formula; system; functional; remark; isotropic ⁶⁹Ga hyperfine coupling a [MHz]; axial ⁶⁹Ga hyperfine coupling b (A∥ = a + 2b) [MHz]
gallium nitride GaN; Cu at the Ga position, charge 0, spin 1, about Cs symmetry, nucleus: Ga with 4 N at 1.91 to 1.95 Å, 3.22 Å from the atom with the most spin, mean of 2 alike; PBEsol on HSE06 geometries; the isotropic part lacks core polarization; -9.62; 0.61